First-principles data

Task: estimate the DFT (r2SCAN) result for La<sub>3</sub>Cu<sub>2</sub>Zn<sub>9</sub> (Immm, orthorhombic).
Answer: unscreened plasma energy of free electrons 3.16 eV, least unscreened plasma energy over polarisations 2.80 eV, lowest plasmon 12.64 eV, plasmonic quality −ε1/ε2 at 633 nm 0.44, sunlight absorbed by an opaque piece 33 % and daylight through a 10 nm film 23 %

Q: What does DFT (r2SCAN) give for Ca<sub>2</sub>Rh<sub>5</sub>Ga<sub>2</sub>Si (P4/mbm, tetragonal)?
A: The unscreened plasma energy of free electrons is 2.77 eV, the least unscreened plasma energy over polarisations is 2.52 eV, the lowest plasmon is 14.16 eV, the sunlight absorbed by an opaque piece is 48 %, the daylight through a 10 nm film is 28 % and the width of hyperbolic range is 0.00 eV.

Q: What does DFT (r2SCAN) give for Nb<sub>4</sub>CrRu<sub>3</sub> (P4/mmm, tetragonal)?
A: The unscreened plasma energy of free electrons is 4.43 eV, the least unscreened plasma energy over polarisations is 3.60 eV, the lowest plasmon is 10.70 eV, the sunlight absorbed by an opaque piece is 38 %, the daylight through a 10 nm film is 14 % and the width of hyperbolic range is 0.00 eV.

Task: estimate the r²SCAN+rVV10 result for P2H4I3 (C2/c).
Answer: unscreened plasma energy of free electrons 2.61 eV, least unscreened plasma energy over polarisations 0.16 eV, lowest plasmon 3.89 eV, width of clear window above plasmon 0.00 eV, plasmonic quality −ε1/ε2 at 633 nm 2.0 and sunlight absorbed by an opaque piece 65 %

Task: estimate the DFT (r2SCAN) result for Ba6Ag5Sn (Immm).
Answer: unscreened plasma energy of free electrons 2.75 eV, least unscreened plasma energy over polarisations 2.41 eV, lowest plasmon 6.49 eV, sunlight absorbed by an opaque piece 49 %, daylight through a 10 nm film 44 % and width of hyperbolic range 0.00 eV

Q: What does DFT (r2SCAN) give for Y5IrPd4 (P4/mmm)?
A: The unscreened plasma energy of free electrons is 5.71 eV, the least unscreened plasma energy over polarisations is 5.21 eV, the lowest plasmon is 11.18 eV, the plasmonic quality −ε1/ε2 at 633 nm is 0.63, the sunlight absorbed by an opaque piece is 39 % and the daylight through a 10 nm film is 46 %.

Task: estimate the r²SCAN+rVV10 result for InZrS2 (P3m1).
Answer: unscreened plasma energy of free electrons 4.24 eV, least unscreened plasma energy over polarisations 1.83 eV, lowest plasmon 8.62 eV, sunlight absorbed by an opaque piece 53 %, daylight through a 10 nm film 50 % and width of hyperbolic range 0.45 eV

Q: What does r²SCAN+rVV10 give for ScZrTe<sub>4</sub> (P2/m, monoclinic)?
A: The unscreened plasma energy of free electrons is 3.31 eV, the least unscreened plasma energy over polarisations is 2.66 eV, the lowest plasmon is 16.83 eV, the sunlight absorbed by an opaque piece is 59 %, the daylight through a 10 nm film is 45 % and the width of hyperbolic range is 0.00 eV.

Task: estimate the DFT (r2SCAN) result for Sc<sub>2</sub>HfTi<sub>3</sub>N<sub>6</sub> (C2/m, monoclinic).
Answer: unscreened plasma energy of free electrons 5.58 eV, least unscreened plasma energy over polarisations 5.39 eV, lowest plasmon 14.19 eV, plasmonic quality −ε1/ε2 at 633 nm 1.6, sunlight absorbed by an opaque piece 36 % and daylight through a 10 nm film 72 %

Task: estimate the DFT (r2SCAN) result for Mn<sub>3</sub>Ir (P6<sub>3</sub>/mmc, hexagonal).
Answer: unscreened plasma energy of free electrons 3.71 eV, sunlight absorbed by an opaque piece 41 %, daylight through a 10 nm film 19 % and mean interband ε2 from 800 to 2500 nm 38

Task: estimate the DFT (r2SCAN) result for Ba3RhPt6B2 (R-3m).
Answer: unscreened plasma energy of free electrons 2.89 eV, least unscreened plasma energy over polarisations 2.53 eV, lowest plasmon 16.63 eV, plasmonic quality −ε1/ε2 at 633 nm 0.01, sunlight absorbed by an opaque piece 44 % and daylight through a 10 nm film 29 %

Q: What does DFT (r2SCAN) give for Ba2AgAl7 (P-4m2)?
A: The unscreened plasma energy of free electrons is 3.61 eV, the least unscreened plasma energy over polarisations is 2.41 eV, the lowest plasmon is 11.82 eV, the sunlight absorbed by an opaque piece is 41 %, the daylight through a 10 nm film is 17 % and the width of hyperbolic range is 0.00 eV.

Task: estimate the DFT (r2SCAN) result for YbCuAl<sub>2</sub> (R-3m, rhombohedral).
Answer: unscreened plasma energy of free electrons 3.68 eV, least unscreened plasma energy over polarisations 3.40 eV, lowest plasmon 14.85 eV, plasmonic quality −ε1/ε2 at 633 nm 0.56, sunlight absorbed by an opaque piece 35 % and daylight through a 10 nm film 28 %

Task: estimate the DFT (r2SCAN) result for Ta<sub>5</sub>Nb<sub>6</sub>Pt (Immm, orthorhombic).
Answer: unscreened plasma energy of free electrons 5.77 eV, least unscreened plasma energy over polarisations 5.19 eV, lowest plasmon 13.99 eV, plasmonic quality −ε1/ε2 at 633 nm 0.32, sunlight absorbed by an opaque piece 32 % and daylight through a 10 nm film 20 %

Task: estimate the DFT (r2SCAN) result for HfZr2Cu3Al3 (Amm2).
Answer: unscreened plasma energy of free electrons 1.97 eV, least unscreened plasma energy over polarisations 1.88 eV, lowest plasmon 15.75 eV, sunlight absorbed by an opaque piece 42 %, daylight through a 10 nm film 20 % and width of hyperbolic range 0.00 eV

Q: What does DFT (r2SCAN) give for BaMg2In2 (P4/nmm)?
A: The unscreened plasma energy of free electrons is 4.50 eV, the least unscreened plasma energy over polarisations is 3.82 eV, the lowest plasmon is 10.14 eV, the plasmonic quality −ε1/ε2 at 633 nm is 0.08, the sunlight absorbed by an opaque piece is 40 % and the daylight through a 10 nm film is 30 %.

Q: What does DFT (r2SCAN) give for Y<sub>4</sub>Al<sub>5</sub>Si<sub>2</sub> (P2/m, monoclinic)?
A: The unscreened plasma energy of free electrons is 3.31 eV, the least unscreened plasma energy over polarisations is 2.80 eV, the lowest plasmon is 14.37 eV, the plasmonic quality −ε1/ε2 at 633 nm is 0.03, the sunlight absorbed by an opaque piece is 44 % and the daylight through a 10 nm film is 25 %.

Q: What does DFT (r2SCAN) give for TiVWAl (F-43m, cubic)?
A: The unscreened plasma energy of free electrons is 2.24 eV, the lowest plasmon is 17.63 eV, the sunlight absorbed by an opaque piece is 43 %, the daylight through a 10 nm film is 20 % and the mean interband ε2 from 800 to 2500 nm is 43.

Task: estimate the DFT (r2SCAN) result for Pd<sub>2</sub>ZnIn (Fm-3m, cubic).
Answer: unscreened plasma energy of free electrons 8.17 eV, lowest plasmon 12.04 eV, plasmonic quality −ε1/ε2 at 633 nm 2.5, sunlight absorbed by an opaque piece 25 %, daylight through a 10 nm film 63 % and mean interband ε2 from 800 to 2500 nm 2.7

Q: What does DFT (r2SCAN) give for Zr3Ir2CuZnGa2 (Amm2)?
A: The unscreened plasma energy of free electrons is 3.15 eV, the least unscreened plasma energy over polarisations is 1.64 eV, the lowest plasmon is 15.72 eV, the sunlight absorbed by an opaque piece is 43 %, the daylight through a 10 nm film is 21 % and the width of hyperbolic range is 0.15 eV.

Q: What does DFT (r2SCAN) give for HfTi<sub>2</sub>Ni<sub>2</sub> (P4/mbm, tetragonal)?
A: The unscreened plasma energy of free electrons is 2.62 eV, the least unscreened plasma energy over polarisations is 2.22 eV, the lowest plasmon is 15.38 eV, the plasmonic quality −ε1/ε2 at 633 nm is 0.17, the sunlight absorbed by an opaque piece is 38 % and the daylight through a 10 nm film is 23 %.

Q: What does DFT (r2SCAN) give for Zr3IrPt2Al3 (P-62m)?
A: The unscreened plasma energy of free electrons is 3.11 eV, the least unscreened plasma energy over polarisations is 2.43 eV, the lowest plasmon is 16.97 eV, the sunlight absorbed by an opaque piece is 44 %, the daylight through a 10 nm film is 25 % and the width of hyperbolic range is 0.00 eV.

Task: estimate the DFT (r2SCAN) result for Ni<sub>7</sub>Ga (P-6m2, hexagonal).
Answer: unscreened plasma energy of free electrons 4.59 eV, least unscreened plasma energy over polarisations 4.30 eV, lowest plasmon 12.10 eV, plasmonic quality −ε1/ε2 at 633 nm 0.50, sunlight absorbed by an opaque piece 29 % and daylight through a 10 nm film 22 %

Task: estimate the DFT (r2SCAN) result for SrScRh2 (P4/mmm).
Answer: unscreened plasma energy of free electrons 5.34 eV, least unscreened plasma energy over polarisations 4.41 eV, lowest plasmon 10.46 eV, plasmonic quality −ε1/ε2 at 633 nm 0.33, sunlight absorbed by an opaque piece 40 % and daylight through a 10 nm film 40 %